Computed values

ScHf₃Te₈ [C2/m, No. 12] by HSE06+D3(BJ) -> density of states N(E) averaged over approximately EF ± 0.4 eV 0.216 states/eV per atom